Q: What does MACE-MPA-0 (machine-learned potential) give for Be2PN3 (Cmc21)?
A: The minimum optical phonon frequency ω_min at the Γ point (imaginary modes negative) is 317.7 1/cm.

Task: estimate the GGA-PBEsol result for RbYTe2 (P-3m1).
Answer: minimum optical phonon frequency ω_min at the Γ point (imaginary modes negative) 57.89 1/cm, average electronic part of the relative permittivity 6.764 and mean long-wavelength refractive index 2.601